Simulation summary

crystal  symmetry  system  functional  remark  result
a Si dangling bond (backed by two O and one Si) near the interface of SiO2 on Si(001) (model 2)  -  0.9 Å into the amorphous SiO2 from interface 1, total charge 0, reaction: Si-F + H2O → Si-OH + HF  r2SCAN+rVV10 + transition-state theory with a kT/h prefactor  one path at one site in one model; the products have a lower arrangement; not checked against measurements  zero-point-corrected log10 of the reverse reaction rate in s⁻¹ at 125 °C 2.1; zero-point-corrected log10 of the reverse reaction rate in s⁻¹ at 400 °C 6.8
bare Pt(111) surface  -  Cl atom (bonded to 3 Pt of the surface) of the adsorbed product of the step SiH2Cl2 → SiH2Cl* + Cl*, areal coverage of 0.94 per square nanometer  PBEsol ΔSCF on r2SCAN+rVV10 geometries  not checked against measurements; the program warned about the relaxation's electronic state; the product may have lower forms  Cl 2p3/2 binding energy shift relative to Cl bonded to Si in gas-phase SiH₂Cl₂ (work function of the adsorbate-free surface added) -2.06 eV
rhodium aluminide  No. 221  substitutional Mn impurity at the Rh site (MnRh)  DFT (r2SCAN)  -  net Bader charge of manganese -1.53 e; atomic magnetic moment of manganese 0 Bohr magnetons; trace of the relaxation volume tensor -2.9 Å3; shortest manganese-aluminum distance 2.51 angstrom; shortest manganese-rhodium distance 3.00 angstrom
Ru2Al3  I4/mmm  Br migration by the interstitial mechanism, in the fastest direction, within the (001) plane, under 1 bar of Br2, as if the solution stayed dilute and no compound formed  PBEsol + harmonic transition-state theory on rescaled r2SCAN geometries and vibrations  not checked against measurements; the small cell strains the interstitial, raising its energy; the small cell strains the saddle, raising its energy; reaching this path from the most stable site may cost more  base-10 logarithm of the permeability in atoms per meter per second at 100 °C -87.7; base-10 logarithm of the permeability in atoms per meter per second at 400 °C -41.0; base-10 logarithm of the permeability in atoms per meter per second at 800 °C -19.3
N on O's site in amorphous Ga-Zn oxide (Ga:Zn = 5:1)  -  mean over sites  DFT (r2SCAN)  a learned potential made the glass; not checked against measurements, and a related check on crystals missed; a single hole may be bound too weakly  correlation energy U including structural relaxation 0.29 eV
homogeneous gas-phase protolytic reaction between SiH₃N(CH₃)₂ and H₂O₂ producing SiH₃OOH and HN(CH₃)₂  -  -  ωB97X-D3(BJ)  -  r(Si–N) of the reacting bond in the first reactant 1.72 angstrom; MBO(Si–N) for the reacting bond in the first reactant 1.11; Hirshfeld charge q_Si in reactant 1 0.34 e; r(H-O) for the reacting bond of reactant 2 0.97 angstrom; Mayer bond order of the second reactant's reacting hydrogen–oxygen bond 0.98
amorphous InGaZnO₄ with a low mass density of 5.53 g cm⁻³  -  Ga atom (bonded to 4 O; 3.92 Å from the defect) at two interstitial H from a split H2 (charge 0; as one H on metal and a hydroxyl; the metals nearest to either H are Zn at 1.7 Å, Zn at 1.7 Å, Zn at 2.3 Å, Ga at 2.4 Å and Ga at 2.6 Å)  DFT (r2SCAN)  such values missed their lab check; a learned potential made the glass  gallium-71 quadrupolar coupling C_Q -14.4 MHz; quadrupolar asymmetry parameter η_Q 0.28
a 5-atom Mo cluster on bare monoclinic WO3(001)  -  lowest form found, unreacted with the surface  r2SCAN+rVV10  this method missed its lab check; includes a change of depth between the clusters; rests on an intact structure that is metastable against reacting with the surface  fragmentation energy into adsorbed clusters of 3 and 2 atoms 0.22 eV
α-cristobalite SiO2(101) with 4.9 single silanols per nm²  -  loss peak (mostly the O-H stretch of weakly hydrogen-bonded OH bonded to Si; the lower in wavenumber of 2 such) in the infrared difference spectrum (after less before, reacting groups only, field normal to the surface, 20 cm-1 line width) of the step O-H* + Ir(MeCp)(chd) → O-Ir(chd)* + MeCpH (chd = 1,3-cyclohexadiene), 1.6 nm² cell  r2SCAN+rVV10  not checked against measurements; the product may have lower forms  decrease in IR intensity per cell (single-line equivalent, matched by peak height) 17 km/mol
w-aluminum nitride  -  substitutional Sb impurity at the N site (SbN), charge -1, spin 1/2, about Cs symmetry, nucleus: Al with 4 N at 1.86 to 1.93 Å and 1 Al at 2.63 Å, 2.63 Å from the atom with the most spin, mean of 2 alike  r2SCAN on HSE06 geometries  the isotropic part lacks core polarization  isotropic hyperfine parameter a for ²⁷Al 9.25 MHz; ²⁷Al anisotropic hyperfine constant b (A∥ = a + 2b) 8.43 MHz
amorphous HfO2 with 6.7 F per nm²  -  F atom (bonded to Cl; F-Cl 1.65 Å) of intact adsorbed ClF3, coverage 0.84 per nm²  HSE06 ΔSCF on r2SCAN+rVV10 geometries  its lab check passed, but had no case like this; one small patch, and a learned potential made the glass; the surface is metastable, as it has a lower form; partly dissociated, with a bond stretched by over 18%; at best metastable, as a reacted form is lower; less sure, as electrons probably drifted into a level that the hole pulls down  E_B(F 1s) (adsorbate-free surface E_vac = 0, calibrated to one experimental line) 691.64 eV
α-silicon nitride  -  substitutional Er impurity at the Si site (ErSi), 6c site, 4-fold coordinated by nitrogen, average site–N distance 1.74 Å  G₀W₀@r2SCAN + r2SCAN relaxation energies  a charge may not be stable; the host's gap may be too narrow; the carriers may be the host's own; not converged with the cell's size; not checked against measurements; 4f levels left out  (0/-1) defect level above the top of the valence band 1.29 eV
vapor-phase ligand metathesis of NbHF₄ with SiH₄ giving NbH₂F₃ and SiH₃F  -  -  r2SCAN-D4//ωB97X-D3(BJ)  not checked against measurements  activation enthalpy at 298 K relative to the separated reactants on the singlet surface 70.3 kJ mol⁻¹
amorphous In-Ga-Zn-O (In:Ga:Zn = 1:4:1)  -  Zn atom (bonded to 4 O; 3.25 Å from the defect) at interstitial H (charge -1; as a hydroxyl; nearest metals Ga at 2.4 Å, Ga at 2.5 Å, Ga at 2.6 Å, Ga at 3.0 Å and In at 3.1 Å)  DFT (r2SCAN)  such values missed their lab check; a learned potential made the glass; metals trap two of the electrons, and in HSE06 such forms are almost never as stable as charge +1  ⁶⁷Zn quadrupole coupling constant (C_Q) -17.1 MHz; quadrupolar asymmetry parameter η_Q 0.25
(111) surface of iridium with 25% of its fcc hollows occupied by oxygen in a 2×2 superstructure  -  C atom (in C3CoNO4; bonded to O and Co) of reacted Co(CO)3(NO) (split into C2CoNO3 (on Ir) and CO (on Ir and O)), areal coverage of 0.98 per square nanometer  r2SCAN ΔSCF on r2SCAN+rVV10 geometries  its lab check passed, but had no case like this; other products may be lower  C 1s binding energy (referenced to the Fermi level, calibrated to one measured line) 286.12 eV
amorphous In-Ga oxide (In:Ga = 2:1)  -  Ga atom (neighbours O at 1.84, 1.88, 1.98 and 2.04 Å; H at 1.77 Å; nearest metal In at 3.30 Å; 1.77 Å from the defect) at an O vacancy holding one H (charge +1; as H on metal; the missing O was bonded to 1 In and 2 Ga; nearest metals Ga at 1.8 Å, Ga at 2.0 Å, In at 2.6 Å, In at 3.3 Å and In at 3.3 Å)  DFT (r2SCAN)  not checked against measurements; a learned potential made the glass; without the cell's charged background, about 0.2 eV higher per unit of positive charge; with the core hole its sign may differ  ΔE_B(Ga 1s, initial state) with respect to the pristine-film Ga average 0.53 eV; defect-induced initial-state shift in the Ga 1s binding energy of the same atom 0.41 eV
amorphous Ga2O3  -  Ga atom (bonded to 5 O; 3.77 Å from the defect) at an O vacancy (charge 0; the missing O was bonded to 3 Ga; nearest metals Ga at 1.6 Å, Ga at 1.6 Å, Ga at 2.7 Å, Ga at 3.1 Å and Ga at 3.6 Å)  HSE06 on r2SCAN geometries  such values missed their lab check; a learned potential made the glass; the sign means little, as η is near 1  gallium-71 quadrupolar coupling C_Q -9.8 MHz
gaseous Fe(chd)(CO)3⁺  -  doublet, cation of: tricarbonyl(1,3-cyclohexadiene)iron  r2SCAN-D4//ωB97X-D3(BJ)  -  ΔE_elec (quartet − doublet) 1.19 eV
W-for-Co substitution at the fluorite CoSi₂ Σ3 (112)[11̄0] STGB  -  one solute per 1.04 nm² of GB, occupying the most loosely packed Co site  DFT (r2SCAN)  not checked against measurements  segregation energy from its most stable form, off the lattice sites beside an empty Co site, in bulk CoSi2 (negative if bound) -1.22 eV
gas-phase protolysis Ru(Me-amd)2(CO)2 + HN(CH3)2 → Ru(N(CH3)2)(Me-amd)(CO)2 + HMe-amd  -  HMe-amd: N,N'-dimethylacetamidine, Me-amd: N,N'-dimethylacetamidinate  transition-state theory with Eckart tunneling on r2SCAN-D4//ωB97X-D3(BJ) (ωB97X-V for some structures)  the same calculation in ωB97M-V missed its lab check on rates; in ωB97M-V at 300 °C it's limited by the products' separation, so only an upper bound; overstated, as the saddle lies below the reactants  decadic logarithm of the reaction rate constant in cm³ per molecule per second at 100 °C in the high-pressure limit -21.8; decadic logarithm of the reaction rate constant in cm³ per molecule per second at 200 °C in the high-pressure limit -18.8; decadic logarithm of the reaction rate constant in cm³ per molecule per second at 300 °C in the high-pressure limit -16.8; decadic logarithm of the reaction rate constant in cm³ per molecule per second at 400 °C in the high-pressure limit -15.3
HF* → F* + H* on F-precovered Rh(111) (11.9 F atoms/nm²)  -  slab area 1.01 × 10⁻¹⁴ cm² per cell  optB88-vdW//rev-vdW-DF2  the same calculation in rev-vdW-DF2 missed its lab check on clean surfaces' barriers; an adsorbed state may be short-lived; the barrier may be too high, as the path starts above the reactants' lowest state; a lower path, on which other bonds change too, may exist; only an estimate, as no saddle converged  transition-state energy relative to the adsorbed reactant 2.61 eV
amorphous In-Ga-Zn-O (In:Ga:Zn = 3:2:1)  -  O atom (neighbours Ga at 1.84 Å (which has 4 O), Ga at 1.92 Å (5 O), In at 2.08 Å (6 O)), non-defective cell, melt-quench realization 3, spectrum broadened by 1 eV, photon energies calibrated using the experimental ZnO peak  r2SCAN with half a core hole  such values missed their lab check; a learned potential made the glass  photon energy at which the O K-edge absorption cross section first reaches 0.25 Mb 532.20 eV; normalized first moment of the O K-edge XAS spectrum over 528–548 eV 539.22 eV; X-ray absorption peak energy E_p (O K edge, 1st of 3 peaks) 534.0 eV; energy of the 2nd of 3 maxima in the oxygen K-edge X-ray absorption spectrum 538.3 eV; O K-edge absorption peak energy (3rd of 3 peaks) 542.1 eV
bare NiSi(010), in the setting Pnma, whose b is the shortest axis  -  C atom (bonded to 2 H and 2 C) of intact adsorbed CpH, coverage 0.89 per nm²  PBEsol ΔSCF on r2SCAN+rVV10 geometries  not checked against measurements; the thin slab distorts; the surface is metastable, as it has a lower form  core-level C 1s binding-energy shift (relative to C bonded to 2 H and 2 C in gaseous CpH, after adding the adsorbate-free surface's work function) -1.77 eV
amorphous gallium-zinc oxide (1:2 Ga:Zn)  -  Ga atom (bonded to 4 O; 3.62 Å from the defect) at interstitial H (charge -1; as H on metal; nearest metals Zn at 1.7 Å, Ga at 1.7 Å, Zn at 2.7 Å, Zn at 3.0 Å and Zn at 3.1 Å)  LAK on r2SCAN geometries  such values missed their lab check; a learned potential made the glass; usually not the lowest form at this charge  gallium-71 quadrupolar coupling C_Q 14.5 MHz